Simulation summary

## NiAl (Pm-3m, #221), Co impurity, rich limits set by the pure elements or spontaneous vacancies, ignoring other compounds
r²SCAN results
remark: this method missed its lab check; this route is in doubt
activation energy for Ni-vacancy-mediated diffusion at equilibrium under Ni-rich conditions, referenced to the most stable site: 4.33 eV
equilibrium E_a for Al-vacancy-assisted diffusion from the ground-state site, Ni-rich: 3.15 eV
equilibrium E_a for Ni-vacancy-assisted diffusion from the ground-state site, Al-rich: 3.16 eV
activation energy for Al-vacancy-mediated diffusion at equilibrium under Al-rich conditions, referenced to the most stable site: 6.21 eV

## NiSi (Pnma), dissolved Y, rich limits set by the pure elements or spontaneous vacancies, ignoring other compounds
r²SCAN results
remark: this method missed its lab check; this route is in doubt
activation energy for Ni-vacancy-mediated diffusion at equilibrium under Ni-rich conditions, referenced to the most stable site: 5.84 eV
equilibrium E_a for Ni-vacancy-assisted diffusion from the ground-state site, Si-rich: 3.00 eV